Within DFT-PBE, Ru<sub>3</sub>Ir in #25 is found to have a lattice constant a of 2.729 Å, a lattice constant b of 4.318 Å, a lattice constant c of 4.734 Å, a density of 14.74 g/cm³ and a mean distance to the nearest neighbour of 2.671 Å.
InCu<sub>3</sub>O<sub>2</sub> in #67 was studied in DFT-PBEsol, where its lattice constant a equals 5.952 Å, its lattice constant b equals 6.132 Å, its lattice constant c equals 9.778 Å, its density equals 6.281 g/cm³ and its mean distance to the nearest neighbour equals 1.905 Å.
Ta<sub>2</sub>PbSiGe<sub>4</sub> in #111 (-2% equibiaxial strain in (001)) was studied in DFT-PBE, where its lattice constant a equals 5.873 Å, its lattice constant c equals 6.114 Å, its density equals 6.989 g/cm³, its mean distance to the nearest neighbour equals 2.511 Å, its shortest distance from Pb to its first shell of neighbours equals 2.821 Å and its longest distance from Pb to its first shell of neighbours equals 2.821 Å.
Within DFT-PBEsol, Ba<sub>2</sub>YNbO<sub>6</sub> in #225 (-1.5% strain applied along the [111] axis) is found to have a lattice constant a of 8.393 Å, a density of 6.208 g/cm³, a mean distance to the nearest neighbour of 2.196 Å, a shortest distance from O to its first shell of neighbours of 1.985 Å, a longest distance from O to its first shell of neighbours of 2.212 Å and a mean transverse strain of 0.462 %. When unstrained Ba2YNbO6 (Fm-3m) is measured, a = 8.436 Å and the density is 6.11 g/cm³.
MnFe<sub>3</sub>Pd<sub>2</sub>Pt<sub>2</sub> in #99 (-2.4% strain applied along the [001] axis) was studied in DFT-PBE, where its lattice constant a equals 2.782 Å, its lattice constant c equals 14.56 Å, its density equals 12.16 g/cm³, its mean distance to the nearest neighbour equals 2.672 Å, its shortest distance from Pd to its first shell of neighbours equals 2.660 Å and its longest distance from Pd to its first shell of neighbours equals 2.782 Å.
Within rVV10, NbWMo<sub>2</sub>S<sub>8</sub> in #187 is found to have a lattice constant a of 3.255 Å, a lattice constant c of 24.71 Å, a density of 5.309 g/cm³ and a mean distance to the nearest neighbour of 2.454 Å.
Bi<sub>7</sub>As<sub>3</sub> in #8 (-2% equibiaxial strain in (010)) was studied in DFT-PBE, where its lattice constant a equals 8.246 Å, its lattice constant b equals 4.398 Å, its lattice constant c equals 17.58 Å, its density equals 8.833 g/cm³, its mean distance to the nearest neighbour equals 2.865 Å and its shortest distance from Bi to its first shell of neighbours equals 2.800 Å.
ordered Hf<sub>0.25</sub>Zr<sub>0.75</sub>Se<sub>2</sub> in #115 (P = 2 GPa) was studied in DFT (LDA), where its lattice constant a equals 4.520 Å, its lattice constant c equals 13.02 Å, its density equals 6.766 g/cm³, its mean distance to the nearest neighbour equals 2.636 Å, its shortest distance from Hf to its first shell of neighbours equals 2.628 Å and its longest distance from Hf to its first shell of neighbours equals 2.946 Å.
Within DFT-r2SCAN, Be<sub>2</sub>Mo in #227 (P = 9 GPa) is found to have a lattice constant a of 6.205 Å, a density of 6.337 g/cm³, a mean distance to the nearest neighbour of 2.320 Å and a mean distance from the Mo site to its 16 nearest neighbours of 2.601 Å. Experiment gives Be2Mo (P63/mmc) at ambient pressure a density of 6.058 g/cm³ (X-ray density).
hcp Lu was studied in DFT-r2SCAN, where its lattice constant a equals 3.508 Å, its lattice constant c equals 5.469 Å, its density equals 9.970 g/cm³, its mean distance to the nearest neighbour equals 3.403 Å, its shortest distance from Lu to its first shell of neighbours equals 3.403 Å and its longest distance from Lu to its first shell of neighbours equals 3.508 Å. As measured, it has a = 3.5, c = 5.5 Å (293 K) and a density of 9.84 g/cm³ (hexagonal, 298 K).
Within PBE+D3(BJ), ZrTi<sub>2</sub>SnS<sub>8</sub> in #12 is found to have a lattice constant a of 23.32 Å, a lattice constant b of 3.520 Å, a lattice constant c of 6.104 Å, a density of 3.846 g/cm³, a mean distance to the nearest neighbour of 2.489 Å and a β of the conventional cell of 104.3 °.
Within DFT-PBE, Nb<sub>5</sub>C<sub>2</sub>N<sub>3</sub> in #71 (+1.2% equibiaxial strain in (001)) is found to have a lattice constant a of 3.177 Å, a lattice constant b of 4.480 Å, a lattice constant c of 15.67 Å, a density of 7.899 g/cm³, a mean distance to the nearest neighbour of 2.209 Å and a shortest distance from N to its first shell of neighbours of 2.229 Å.
monoclinic NaOH in #11 was studied in DFT-PBEsol, where its lattice constant a equals 3.416 Å, its lattice constant b equals 3.380 Å, its lattice constant c equals 5.691 Å, its density equals 2.113 g/cm³, its mean distance to the nearest neighbour equals 1.427 Å and its β of the conventional cell equals 106.9 °. Experimentally, NaOH (Cmcm) has a density of 2.03 g/cm³.
Within DFT-PBEsol, Cd3Ga2O6 in R3m is found to have a lattice constant a of 3.331 Å, a lattice constant c of 45.44 Å, a density of 6.534 g/cm³, a mean distance to the nearest neighbour of 2.067 Å, a shortest distance from O to its first shell of neighbours of 1.923 Å and a longest distance from O to its first shell of neighbours of 2.207 Å.
Within PBE+D3(BJ), TaWS<sub>2</sub>Se<sub>2</sub> in #156 (-4.5% equibiaxial strain in (0001)) is found to have a lattice constant a of 3.142 Å, a lattice constant c of 12.53 Å, a density of 9.103 g/cm³, a mean distance to the nearest neighbour of 2.453 Å, a shortest distance from S to its first shell of neighbours of 2.397 Å and a longest distance from S to its first shell of neighbours of 2.423 Å.
vacancy-ordered double perovskite cesium hexachloroplatinate was studied in DFT-PBEsol, where its lattice constant a equals 10.21 Å, its density equals 4.208 g/cm³ and its mean distance to the nearest neighbour equals 2.611 Å. Experimentally, Cs2PtCl6 (Fm-3m) has a = 10.19 Å (cubic, powder X-ray diffraction) and a density of 4.197 g/cm³.